Calculated properties

r²SCAN gives an O atom (bonded to 1 Ga and 2 Zn; 2.93 Å from the defect) at an O vacancy holding two H (charge +2; as one H on metal and a hydroxyl; the missing O was bonded to 1 Ga and 2 Zn; nearest metals Ga at 1.7 Å, Zn at 2.1 Å, Zn at 2.1 Å, Zn at 2.9 Å and Zn at 3.8 Å) in a-GaZnO (Ga:Zn = 1:1) (remark: such values missed their lab check; a learned potential made the glass) a ¹⁷O QCC (C_Q) of 4.82 MHz and an EFG asymmetry parameter η of 0.34.
LAK on r2SCAN geometries gives an O atom (bonded to 1 Ga and 3 Zn; 3.09 Å from the defect) at an O vacancy (charge 0; the missing O was bonded to 1 Ga and 3 Zn; nearest metals Ga at 1.5 Å, Zn at 1.6 Å, Zn at 2.7 Å, Zn at 2.8 Å and Zn at 3.1 Å) in a-GaZnO (Ga:Zn = 1:5) (remark: such values missed their lab check; a learned potential made the glass) a ¹⁷O QCC (C_Q) of -2.40 MHz.
r²SCAN predicts that an O atom (bonded to 2 In and 2 Zn; 3.75 Å from the defect) at an O vacancy holding one H (charge +1; as H on metal; the missing O was bonded to 3 In and 1 Zn; nearest metals In at 1.8 Å, In at 2.0 Å, Zn at 2.2 Å, In at 2.4 Å and In at 3.4 Å) in amorphous In-Zn oxide (In:Zn = 5:1) (remark: such values missed their lab check; a learned potential made the glass; includes a lasting rearrangement of the glass) has a ¹⁷O QCC (C_Q) of 1.98 MHz and an EFG asymmetry parameter η of 0.74.
HSE06 on r2SCAN geometries gives an O atom (bonded to 2 In and 2 Zn; to 1 In and 2 Zn without the defect; 2.57 Å from the defect) at interstitial H (charge -1; as H on metal; nearest metals Zn at 1.7 Å, In at 1.9 Å, Zn at 2.2 Å, Zn at 3.3 Å and In at 3.5 Å) in amorphous In-Ga-Zn-O (In:Ga:Zn = 5:1:6) (remark: such values missed their lab check; a learned potential made the glass; usually not the lowest form at this charge) a ¹⁷O QCC (C_Q) of 2.76 MHz.
LAK on r2SCAN geometries gives an O atom (bonded to 1 In, 1 Ga and 2 Zn; 2.64 Å from the defect) at an O vacancy holding one H (charge -1; as H on metal; the missing O was bonded to 2 In, 1 Ga and 1 Zn; nearest metals In at 1.7 Å, Ga at 2.0 Å, In at 2.4 Å, Zn at 2.7 Å and Zn at 3.4 Å) in amorphous InGaZnO4 of low density (4.75 g/cm³) (remark: such values missed their lab check; a learned potential made the glass; it may ionize in a larger cell; metals trap two of the electrons, and in HSE06 such forms are almost never as stable as charge +1) a ¹⁷O QCC (C_Q) of -2.60 MHz.
r2SCAN with semicore states predicts that an O atom (bonded to 2 In and 2 Ga at 1.87 to 2.59 Å) in amorphous In-Ga-Zn-O (In:Ga:Zn = 2:3:1) (quenched, defect-free, sample ID 3) (remark: such values missed their lab check; a learned potential made the glass) has a ¹⁷O QCC (C_Q) of 3.87 MHz.
LAK on r2SCAN geometries predicts that an O atom (bonded to 2 In and 1 Zn at 1.91 to 2.05 Å) in amorphous In-Ga-Zn-O (In:Ga:Zn = 1:1:2) (quenched, defect-free, sample ID 8) (remark: such values missed their lab check; a learned potential made the glass) has a ¹⁷O QCC (C_Q) of 5.09 MHz.
HSE06 on r2SCAN geometries gives an O atom (bonded to 2 In and 1 Ga; 3.31 Å from the defect) at interstitial H (charge -1; as a hydroxyl; nearest metals In at 2.5 Å, In at 2.6 Å, In at 2.7 Å, Ga at 2.8 Å and Ga at 3.1 Å) in a-InGaO (In:Ga = 2:1) (remark: such values missed their lab check; a learned potential made the glass; metals trap two of the electrons, and in HSE06 such forms are almost never as stable as charge +1; includes a lasting rearrangement of the glass) a ¹⁷O QCC (C_Q) of 5.95 MHz.
HSE06 on r2SCAN geometries predicts that an O atom (bonded to 1 In, 1 Ga and 1 Zn; 3.14 Å from the defect) at an O vacancy holding one H (charge -1; as H on metal; the missing O was bonded to 1 In and 2 Zn; nearest metals Zn at 1.8 Å, In at 1.9 Å, Zn at 1.9 Å, In at 3.1 Å and Ga at 3.5 Å) in amorphous In-Ga-Zn-O (In:Ga:Zn = 3:1:2) (remark: such values missed their lab check; a learned potential made the glass; it may ionize in a larger cell; metals trap two of the electrons, and in HSE06 such forms are almost never as stable as charge +1) has a ¹⁷O QCC (C_Q) of 5.41 MHz.
r2SCAN with semicore states predicts that an O atom (bonded to 3 Ga at 1.85 to 1.98 Å) in a-InGaO (In:Ga = 1:5) (quenched, defect-free, sample ID 7) (remark: such values missed their lab check; a learned potential made the glass) has a ¹⁷O QCC (C_Q) of 5.35 MHz.
LAK on r2SCAN geometries predicts that an O atom (bonded to 2 In and 2 Ga at 1.90 to 2.33 Å) in amorphous In-Ga oxide (In:Ga = 3:1) (defect-free, quenched sample 5) (remark: such values missed their lab check; a learned potential made the glass) has a ¹⁷O QCC (C_Q) of -2.40 MHz.
HSE06 on r2SCAN geometries gives an O atom (bonded to 2 In and 2 Zn; 2.33 Å from the defect) at an O vacancy (charge +2; the missing O was bonded to 2 In and 2 Zn; nearest metals In at 2.0 Å, In at 2.2 Å, Zn at 2.6 Å, Zn at 2.9 Å and Zn at 3.1 Å) in amorphous In-Ga-Zn-O (In:Ga:Zn = 3:1:1) (remark: such values missed their lab check; a learned potential made the glass; includes a lasting rearrangement of the glass) a ¹⁷O QCC (C_Q) of -3.28 MHz.
r2SCAN with semicore states gives an O atom (bonded to 2 In and 2 Zn at 1.96 to 2.42 Å) in a-InZnO (In:Zn = 2:1) (quenched, defect-free, sample ID 7) (remark: such values missed their lab check; a learned potential made the glass) a ¹⁷O QCC (C_Q) of -1.64 MHz.
r²SCAN gives an O atom (bonded to 1 Ga and 2 Zn; 2.89 Å from the defect) at an O vacancy holding one H (charge +1; as H on metal; the missing O was bonded to 1 In, 1 Ga and 2 Zn; nearest metals Ga at 1.8 Å, Zn at 2.0 Å, In at 2.5 Å, Zn at 2.6 Å and Ga at 3.2 Å) in amorphous In-Ga-Zn-O (In:Ga:Zn = 1:1:4) (remark: such values missed their lab check; a learned potential made the glass) a ¹⁷O QCC (C_Q) of 5.68 MHz and an EFG asymmetry parameter η of 0.87.
LAK on r2SCAN geometries predicts that an O atom (bonded to 3 In and 2 Zn at 2.06 to 2.31 Å) in amorphous In-Zn oxide (In:Zn = 1:1) (defect-free, quenched sample 6) (remark: such values missed their lab check; a learned potential made the glass) has a ¹⁷O QCC (C_Q) of -0.48 MHz.
r²SCAN predicts that an O atom (bonded to 2 In and 2 Zn; to 2 In and 1 Zn without the defect; 2.61 Å from the defect) at interstitial H (charge -1; as H on metal; nearest metals Zn at 1.7 Å, Zn at 1.9 Å, In at 2.3 Å, Ga at 2.4 Å and Zn at 3.1 Å) in amorphous In-Ga-Zn-O (In:Ga:Zn = 5:1:3) (remark: such values missed their lab check; a learned potential made the glass; usually not the lowest form at this charge) has a ¹⁷O QCC (C_Q) of 3.88 MHz and an EFG asymmetry parameter η of 0.55.
LAK on r2SCAN geometries predicts that an O atom (bonded to 2 In and 2 Ga at 1.87 to 2.43 Å) in amorphous In-Ga-Zn-O (In:Ga:Zn = 3:2:1) (quenched, defect-free, sample ID 3) (remark: such values missed their lab check; a learned potential made the glass) has a ¹⁷O QCC (C_Q) of 2.53 MHz.
r²SCAN gives an O atom (bonded to 1 In and 3 Zn; 3.47 Å from the defect) at an O vacancy (charge 0; the missing O was bonded to 4 Zn; nearest metals Zn at 1.6 Å, Zn at 1.8 Å, Zn at 1.9 Å, Zn at 2.1 Å and Zn at 3.5 Å) in amorphous In-Zn oxide (In:Zn = 1:3) (remark: such values missed their lab check; a learned potential made the glass) a ¹⁷O QCC (C_Q) of -1.78 MHz and an EFG asymmetry parameter η of 0.67.
HSE06 on r2SCAN geometries predicts that an O atom (bonded to 1 In and 3 Zn; to 1 In and 2 Zn without the defect; 2.95 Å from the defect) at an O vacancy holding two H (charge 0; as two H on metals; the missing O was bonded to 4 Zn; nearest metals Zn at 1.9 Å, Zn at 1.9 Å, Zn at 2.3 Å, Zn at 2.4 Å and Zn at 3.1 Å) in a-InZnO (In:Zn = 1:5) (remark: such values missed their lab check; a learned potential made the glass) has a ¹⁷O QCC (C_Q) of 3.99 MHz.
HSE06 on r2SCAN geometries predicts that an O atom (bonded to 2 Ga and 1 Zn; to 2 Ga and 2 Zn without the defect; 2.68 Å from the defect) at an O vacancy holding one H (charge +1; as H on metal; the missing O was bonded to 2 Ga and 2 Zn; nearest metals Ga at 2.2 Å, Zn at 2.4 Å, Ga at 2.4 Å, Zn at 2.6 Å and Ga at 3.5 Å) in a-GaZnO (Ga:Zn = 2:1) (remark: such values missed their lab check; a learned potential made the glass) has a ¹⁷O QCC (C_Q) of 5.23 MHz.
r²SCAN predicts that an O atom (bonded to 1 Ga and 3 Zn; to 3 Zn without the defect; 2.62 Å from the defect) at interstitial H (charge -1; as a hydroxyl; nearest metals Zn at 2.5 Å, Ga at 2.5 Å, Zn at 2.5 Å, Ga at 2.7 Å and Zn at 3.0 Å) in amorphous In-Ga-Zn-O (In:Ga:Zn = 1:3:6) (remark: such values missed their lab check; a learned potential made the glass; metals trap two of the electrons, and in HSE06 such forms are almost never as stable as charge +1; includes a lasting rearrangement of the glass; the sign means little, as η is near 1) has a ¹⁷O QCC (C_Q) of -2.67 MHz and an EFG asymmetry parameter η of 0.99.
LAK on r2SCAN geometries predicts that an O atom (bonded to 1 In and 3 Ga at 1.91 to 2.45 Å) in a-InGaO (In:Ga = 1:1) (quenched, defect-free, sample ID 7) (remark: such values missed their lab check; a learned potential made the glass) has a ¹⁷O QCC (C_Q) of -3.33 MHz.
r2SCAN with semicore states predicts that an O atom (bonded to 3 In and 1 Ga at 1.89 to 2.23 Å) in a-InGaO (In:Ga = 1:2) (quenched, defect-free, sample ID 6) (remark: such values missed their lab check; a learned potential made the glass) has a ¹⁷O QCC (C_Q) of 1.33 MHz.
HSE06 on r2SCAN geometries predicts that an O atom (bonded to 3 In; 3.50 Å from the defect) at interstitial H (charge +1; as a hydroxyl; nearest metals Ga at 2.4 Å, In at 2.6 Å, In at 2.8 Å, In at 2.9 Å and Zn at 3.2 Å) in amorphous In-Ga-Zn oxide (In:Ga:Zn = 10:1:1) (remark: such values missed their lab check; a learned potential made the glass; includes a lasting rearrangement of the glass) has a ¹⁷O QCC (C_Q) of 4.85 MHz.